First-principles data

1. ordered In0.5GaAl0.5O3 (Cm, #8): PBE smallest first-neighbour distance of aluminum 1.839 angstrom, longest center-to-vertex distance in the Al coordination polyhedron 1.849 angstrom
2. theta-alumina (C2/m, #12): PBEsol smallest first-neighbour distance of aluminum 1.761 angstrom, longest center-to-vertex distance in the Al coordination polyhedron 2.000 angstrom
3. eta2-AlCu: PBE smallest first-neighbour distance of aluminum 2.410 angstrom, longest center-to-vertex distance in the Al coordination polyhedron 3.087 angstrom
4. LaBiAl2O6 (R32, #155), [1-100], [0001] shear strain component = +1.12%: PBEsol smallest first-neighbour distance of aluminum 1.894 angstrom, longest center-to-vertex distance in the Al coordination polyhedron 1.917 angstrom
5. ordered CoAuIn1.5Al1.5 (Pm, #6): PBE smallest first-neighbour distance of aluminum 2.399 angstrom, longest center-to-vertex distance in the Al coordination polyhedron 2.983 angstrom
6. Al13Os4 (C2/m, #12): PBE smallest first-neighbour distance of aluminum 2.480 angstrom, longest center-to-vertex distance in the Al coordination polyhedron 3.345 angstrom
7. In5AlN3As3 (Cm): PBE smallest first-neighbour distance of aluminum 1.898 angstrom, longest center-to-vertex distance in the Al coordination polyhedron 1.932 angstrom
8. In2ScAlO6 (Cm, #8): PBE smallest first-neighbour distance of aluminum 1.835 angstrom, longest center-to-vertex distance in the Al coordination polyhedron 2.193 angstrom
9. ordered Na0.5Li0.5AlO2 (C2/m, #12): PBEsol smallest first-neighbour distance of aluminum 1.907 angstrom, longest center-to-vertex distance in the Al coordination polyhedron 1.952 angstrom
10. monoclinic aluminum niobate: PBE smallest first-neighbour distance of aluminum 1.869 angstrom, longest center-to-vertex distance in the Al coordination polyhedron 1.993 angstrom
11. YScAlInN4 (Cm, #8): r2SCAN smallest first-neighbour distance of aluminum 1.933 angstrom, longest center-to-vertex distance in the Al coordination polyhedron 2.149 angstrom
12. GaAl2N3 (Cm, #8): PBE smallest first-neighbour distance of aluminum 1.894 angstrom, longest center-to-vertex distance in the Al coordination polyhedron 1.924 angstrom
13. In2GaAl2P5 (Cm): PBE smallest first-neighbour distance of aluminum 2.371 angstrom, longest center-to-vertex distance in the Al coordination polyhedron 2.417 angstrom
14. ordered Sc0.5Al0.5N (Cm, #8): r2SCAN smallest first-neighbour distance of aluminum 1.855 angstrom, longest center-to-vertex distance in the Al coordination polyhedron 1.958 angstrom
15. Ga4Al2P5As (Cm, #8): PBEsol smallest first-neighbour distance of aluminum 2.353 angstrom, longest center-to-vertex distance in the Al coordination polyhedron 2.426 angstrom
16. ordered Ga0.875Al0.125P0.75Sb0.25 (Pm, #6): PBEsol smallest first-neighbour distance of aluminum 2.328 angstrom, longest center-to-vertex distance in the Al coordination polyhedron 2.568 angstrom
17. ScLuAl2O6 (P21/c, #14): r2SCAN smallest first-neighbour distance of aluminum 1.734 angstrom, longest center-to-vertex distance in the Al coordination polyhedron 1.865 angstrom
18. GaAl5P3As3 (Cm, #8): PBE smallest first-neighbour distance of aluminum 2.384 angstrom, longest center-to-vertex distance in the Al coordination polyhedron 2.477 angstrom
19. Ga3Al3Sb3Bi2As (Cm): PBE smallest first-neighbour distance of aluminum 2.505 angstrom, longest center-to-vertex distance in the Al coordination polyhedron 2.776 angstrom
20. ordered Mg0.5Zn0.5Al2O4 (Cm, #8): r2SCAN smallest first-neighbour distance of aluminum 1.763 angstrom, longest center-to-vertex distance in the Al coordination polyhedron 2.007 angstrom
21. InGaAlN3 (Cm, #8): PBE smallest first-neighbour distance of aluminum 1.895 angstrom, longest center-to-vertex distance in the Al coordination polyhedron 1.953 angstrom
22. ordered InGa0.5Al0.5O3 (Cm, #8): r2SCAN smallest first-neighbour distance of aluminum 1.770 angstrom, longest center-to-vertex distance in the Al coordination polyhedron 1.831 angstrom
23. Y3In3AlGaN8 (Cm, #8): LDA smallest first-neighbour distance of aluminum 2.058 angstrom, longest center-to-vertex distance in the Al coordination polyhedron 2.227 angstrom